compound	case	method	remark	result
e + TeO₂Br₂ → O + TeOBr₂+ + 2e (dissociative ionization, gas phase)	-	B2GP-PLYP-D3(BJ)//ωB97X-D3(BJ)	not checked against measurements	thermochemical threshold energy at 0 K 12.09 eV
amorphous SiO₂ with a surface OH density of 4.1 nm⁻²	C atom (in C2H6HfO2; bonded to 3 H and O; 0.9 Å above the adsorbate-free surface's top heavy atom) of the adsorbed product of the step O-H* + O-Hf(OMe)3* → (O)2Hf(OMe)2* + MeOH (earlier: Hf(OMe)4 monomer binds at O-H and loses OMe as MeOH), 0.69 nm⁻² coverage	r²SCAN+rVV10	one small patch, and a learned potential made the glass; the surface is metastable, as it has a lower form; the product may have lower forms	shortest bond length C-H 1.09 Å; longest bond length C-H 1.10 Å; bond length C-O 1.41 Å
the aqueous cleavage of the Si-O bond of SiF3-OSi(OH)3 (a cluster model of SiO2) by HF	3 further explicit waters, etchant at 1 mol/L, associative path	r²SCAN-D4/SMD//B3LYP-D4	this method missed its lab check; the change with temperature is unreliable	log10 of the Eyring rate per bond in s⁻¹ (80 °C, 1 mol/L of etchant) 8.5
aqueous reaction Zr(OH)₃-NHZr(OH)₃ + F⁻ (Zr–N cleavage, cluster model of an oxidized Zr nitride surface)	pathway with the entering group first bound to the metal, at 1 M etchant with 3 more explicit waters	ωB97M-V/C-PCM//B3LYP-D4	this method missed its lab check; the change with temperature is unreliable; the metal has fewer neighbors than in many solids, so may react far more easily than its film; the metal may hold too few waters; ωB97M-V's barriers on metals are below measured ones; forms with a further bridge, which can be much lower, were left out	log10 of the Eyring rate per bond in s⁻¹ (80 °C, 1 mol/L of etchant) 2.8
N on O's site in amorphous InGaZnO4 of low density (5.53 g/cm³)	at an O site originally bonded to Ga at 1.85 Å, Zn at 1.87 Å, Zn at 1.97 Å, Fermi level at the conduction band minimum, against ½N2 and ½O2	DD-PBE0	a learned potential made the glass; not checked against measurements, and a related check on crystals missed; a single hole may be bound too weakly; one site in one model	formation energy (charge 0) 4.38 eV
gas-phase reaction SiHCl3 → SiHCl2 + Cl	-	a collision-limit estimate on CCSD(T)//PBE0-D3(BJ)	not checked against measurements	log10 of an upper bound on the high-pressure rate constant in s⁻¹ (200 °C) -32.9; log10 of an upper bound on the high-pressure rate constant in s⁻¹ (300 °C) -24.1; log10 of an upper bound on the high-pressure rate constant in s⁻¹ (400 °C) -17.9
otherwise H-passivated (111) surface of Si	band of the Si-H stretch of SiH bonded to three Si (3 modes per cell) at the reacting site after the step SiH2Cl2(g) → SiHCl2* + H* (at two neighbouring top atoms (bare Si and bare Si)), 1.2 nm² per periodic cell	PBEsol	not checked against measurements; the product may have lower forms; rough, from few k-points	infrared intensity (per cell, summed over both in-plane directions) 2.5 km/mol
the first intermediate in the aqueous cleavage of the Ge-Ge bond of Ge(GeH3)2F-GeH3 (a cluster model of germanium) by HF2⁻	3 further explicit waters, etchant at 1 mol/L, associative path; at this point: adduct	B3LYP-D4/C-PCM	-	Ge-Ge distance (bond to the leaving group) 2.441 Å